First-principles data

yttrium zirconium nitride (YZrN2) in #166 by r2SCAN, for its lowest face -> surface energy 1.35 J/m², work function 1.72 eV
SiTe (silicon monotelluride) in #36 by r2SCAN+D4 -> formation energy -0.03 eV/atom
C15 ZrW2(311) by r2SCAN -> surface energy 3.12 J/m2
palladium indium arsenide (Pd5InAs) in #123 by r2SCAN -> bulk modulus 161 GPa